Ti3SiO8 (space group Immm) / vdW-DF2 / effective mass of electrons: 1.32 m_e
rhombohedral ZrSeTe (space group R3m, #160) / PBE+D3(BJ) / average Fermi velocity: 2.232 10⁵ m/s